Calculated properties

Q: What does DFT (LDA) give for an Ag-on-Cd substitution (AgCd) (next to 2 Se and 2 Te) in Cd₄SSeTe₂ (#25) (25% Ag doping)?
A: The cell parameter a is 4.294 Å, the b-axis lattice constant is 8.091 Å, the unit-cell parameter c is 6.469 Å, the doped-site bond distance d_avg, averaged over the 4 nearest neighbours is 2.614 Å and the ΔV/V (per-atom volumes) is -3.850 %.

Task: estimate the WC result for Pt₂Si(101) (#139) (9.8 Å thick film) (remark: doubtful: it includes the strain energy of another functional's geometry).
Answer: surface formation energy 1.49 J m⁻²